Computed values

## Ni5 Pt3(110) slab in P4/mmm, slab thickness = 7.5 Å
HSE results
theoretical band gap: 0.0 eV

## In4 Sn5(010) slab in C2/m, slab thickness = 9.6 Å
N12 results
work function: 3.7 eV

## Al4 Mo1 Nb1 Pt2 in Pmm2, point defect V_Pt^0 (next to 6 Al, 2 Mo, 2 Nb and 2 Pt), 32-atom supercell
GGA-PBEsol results
density of states within about 0.4 eV of the Fermi level: 0.587 states/eV per atom

## Si1 U1(010) slab in Pnma, slab thickness = 3.5 Å
PBEsol+SOC results
net magnetic moment: 1.3 μB per atom

## Cs1 Rb1 Te3 in Cmc21
GGA-PBEsol results
bulk modulus: 16 GPa

## Al2Te2ClBr in Cm, neutral Cl vacancy, 36-atom cell, from the pure elements
MACE-MPA-0 (machine-learned potential) results
remark: doubtful: it includes the strain energy of another functional's geometry
formation energy: 3.1 eV

## Mg2NiAl3 in P63/mmc, neutral Ni vacancy, 36-atom cell
r²SCAN results
mean outward shift of the defect site's first shell of neighbours: 0.026 Å
largest shift of a host atom: 0.041 Å

## Ba3 Cr2 S6 in R-3c
HSE results
remark: not the ground state
theoretical widest gap near the Fermi level: 2.003 eV
theoretical gap between filled and empty levels: 2.003 eV
largest spin moment on one atom: 3.082 μB

## Ga3 La2 Pd4 Si1 in C222, point defect Hg_Ga (4-fold site), 1/9 substitution
optB88-vdW results
remark: doubtful: it includes the strain energy of another functional's geometry
substitution energy: 0.1 eV

## Cd1 Pb5 S6 in P-3m1, point defect In_Cd, 1/4 substitution
HSE results
theoretical widest gap near the Fermi level: 0.753 eV
theoretical gap between filled and empty levels: 0.000 eV

## MoAl12 in Im-3, W substituting for Mo, 1 in 4
optB86b-vdW results
remark: doubtful: it includes the strain energy of another functional's geometry
substitution energy: 0.5 eV

## Ge3 Mo2 in C2/m, point defect Ge_i^0, Mo-rich case, periodic cell with 30 atoms
HSE results
remark: doubtful: it includes the strain energy of another functional's geometry
formation energy: 0.4 eV

## Ag1 Al6 Ni1 Ti4 in Imm2, point defect Ni_Al^0 (site 4 of 6), 24-atom supercell
r²SCAN results
density of states within about 0.4 eV of the Fermi level: 0.699 states/eV per atom

## S3 Sr1(100) slab in Aea2, slab thickness = 13.5 Å
MS-B86bl results
remark: doubtful: this method may have relaxed the cell to another structure than the given one
ionization potential: 4.8 eV

## ZrGe2N4 in I-42d
GLLB-SC results
theoretical band gap: 4.7 eV

## Al9 Cu1 Ni1 Pt4 in Cm, point defect V_Al^0 (site 1 of 9), 45-atom supercell
r2SCAN+rVV10+SOC results
density of states within about 0.4 eV of the Fermi level: 0.431 states/eV per atom

## Ca2 P1 Sb2 Sc2(100) slab in I4/mmm, slab thickness = 4.8 Å
r2SCAN+SOC results
theoretical band gap: 0.0 eV

## Pt2 Sn1 Sr2(100) slab in C2/c, slab thickness = 9.8 Å
HSE results
theoretical band gap: 0.0 eV

## Cr1 Mn2 Pt1 in P4/mmm, point defect O_i^0, 32-atom supercell
r²SCAN results
density of states within about 0.4 eV of the Fermi level: 0.959 states/eV per atom
spin polarisation near the Fermi level: 17.81 %
largest spin moment on one atom: 3.936 μB

## Co4Ni5 in I4/mmm, (001) surface, 6.9 Å film
r2SCAN+rVV10 results
net magnetic moment: 1.3 μB per atom

## B2 C1 La1 in R-3m, point defect B_C^0, 48-atom supercell
TM results
density of states within about 0.4 eV of the Fermi level: 0.303 states/eV per atom

## C1 Ga4 N3 Ti8 in P-3m1, point defect Al_Ga (site 1 of 2), 8.33% Al doping
r²SCAN results
density of states within about 0.4 eV of the Fermi level: 0.407 states/eV per atom

## CrZn7Ir in Imm2
LDA results
net magnetic moment: 0.3 μB per atom

## HfPo in P63/mmc, (11-20) surface, 3.7 Å film
r²SCAN results
surface energy: 0.6 J/m²